Simulation summary

Mo2RhC (space group P63/mmc) by MACE-MPA-0 (machine-learned potential) → elastic constant C44 109.6 GPa, Poisson's ratio (Hill average) 0.320, longitudinal speed of sound in a polycrystal 5.644 km/s, transverse speed of sound in a polycrystal 2.902 km/s, elastic Debye temperature 413.7 K